DFT results

| crystal | space group | method | result |
|---|---|---|---|
| O8 Se2 Zr1 | Pnma, orthorhombic | DFT-HSE06 | computed lowest direct bandgap 4.88 eV; computed band gap with SOC 4.88 eV |
| francium titanium sulfide (Fr₂TiS₃) | Cmcm, orthorhombic | DFT-HSE06 | computed lowest direct bandgap 2.28 eV; computed band gap with SOC 2.28 eV; computed lowest direct bandgap including spin-orbit interaction 2.28 eV |